Compound & Symmetry & System & Functional & Theoretical band gap [eV] \\
\hline
In2Al4N3As3 & P3m1 & on the lattice of In2Al4N3P3 & hybrid DFT (HSE06) & 0.00 \\
T′-phase lanthanum cuprate & - & +2% biaxial strain in the (110) plane & hybrid DFT (HSE06) & 0.00 \\
BaSrPdGa & R3m, #160 & - & DFT (r2SCAN) & 0.00 \\
ordered HfS$_{1.5}$Se$_{0.5}$ & Pm, #6 & - & DD-PBE0 & 1.51 \\